r2SCAN on HSE06 geometries gives an Y_{Al} center in Al1 N1 (charge +1, spin 1/2, about Cs symmetry, nucleus: Al with 4 N at 1.86 to 1.90 Å, 5.27 Å from the atom with the most spin, mean of 2 alike) an aluminum-27 nuclear quadrupole coupling eQV_zz/h of 2.33 MHz and a N↑ − N↓ in the atom's Voronoi cell of 0.000 electrons.